Computed values

orthorhombic Nd$_{2}$S$_{3}$
functional: r²SCAN
modulus of rigidity: 40 GPa
Young's modulus: 103 GPa

tetragonal PrMo$_{2}$Si$_{2}$C (space group P4/mmm)
functional: r²SCAN
modulus of rigidity: 103 GPa
Young's modulus: 260 GPa

tetragonal Fe$_{6}$Ga$_{2}$B (space group P4/mmm)
functional: r²SCAN
modulus of rigidity: 43 GPa
Young's modulus: 118 GPa

tetragonal MgHfPd (space group P4/nmm)
functional: r²SCAN
modulus of rigidity: 46 GPa
Young's modulus: 118 GPa

orthorhombic Sm$_{2}$AlS (space group Cmcm)
functional: r²SCAN
modulus of rigidity: 28 GPa
Young's modulus: 74 GPa

monoclinic Sc$_{5}$O$_{7}$ (space group C2/m)
functional: r²SCAN
modulus of rigidity: 89 GPa
Young's modulus: 224 GPa

xenotime-type LuAsO$_{4}$
functional: r²SCAN
modulus of rigidity: 68 GPa
Young's modulus: 177 GPa

defect chalcopyrite MnGa$_{2}$Se$_{4}$
functional: r2SCAN+rVV10
modulus of rigidity: 22 GPa
Young's modulus: 56 GPa

Cu2SiS3 (space group Cmc21)
functional: r²SCAN
modulus of rigidity: 40 GPa
Young's modulus: 104 GPa

orthorhombic CuPS (space group Pnma)
functional: r2SCAN+rVV10
modulus of rigidity: 44 GPa
Young's modulus: 115 GPa

CaV2O4 (space group Pnma)
functional: r²SCAN
modulus of rigidity: 102 GPa
Young's modulus: 258 GPa

rhombohedral Y$_{9}$AlGe$_{3}$S$_{21}$ (space group R3)
functional: r²SCAN
modulus of rigidity: 31 GPa
Young's modulus: 82 GPa

CoRu7 (space group P-6m2)
functional: r²SCAN
modulus of rigidity: 175 GPa
Young's modulus: 442 GPa

trigonal ordered Cd$_{0.2}$Zn$_{0.8}$S (space group P3m1)
functional: r²SCAN
modulus of rigidity: 30 GPa
Young's modulus: 78 GPa

rhombohedral Ga$_{2}$S$_{3}$ (space group R$\bar{3}$c)
functional: r²SCAN
modulus of rigidity: 33 GPa
Young's modulus: 88 GPa

monoclinic Pd$_{4}$Au$_{3}$ (space group C2/m)
functional: r²SCAN
modulus of rigidity: 30 GPa
Young's modulus: 85 GPa

trigonal Fe$_{2}$Co$_{3}$Al (space group P$\bar{3}$m1)
functional: r²SCAN
modulus of rigidity: 122 GPa
Young's modulus: 307 GPa

tetragonal Cu$_{2}$ZnO$_{4}$ (space group I4$_{1}$/a)
functional: r2SCAN+U
modulus of rigidity: 56 GPa
Young's modulus: 149 GPa

Bi2NiO6 (space group P42/mnm)
functional: r2SCAN+U
modulus of rigidity: 67 GPa
Young's modulus: 175 GPa

orthorhombic YAuAl$_{2}$ (space group Cmcm)
functional: r²SCAN
modulus of rigidity: 64 GPa
Young's modulus: 159 GPa

CaZrTi2O7 (space group P-1)
functional: r²SCAN
modulus of rigidity: 92 GPa
Young's modulus: 235 GPa

orthorhombic Nd$_{2}$Co$_{2}$In (space group Cmmm)
functional: r²SCAN
modulus of rigidity: 33 GPa
Young's modulus: 85 GPa

monoclinic ScZr$_{4}$N$_{4}$ (space group C2/m)
functional: r²SCAN
modulus of rigidity: 123 GPa
Young's modulus: 308 GPa

tetragonal Rb$_{3}$Ta(O$_{2}$)$_{4}$ (space group I$\bar{4}$2m)
functional: r²SCAN
modulus of rigidity: 16 GPa
Young's modulus: 41 GPa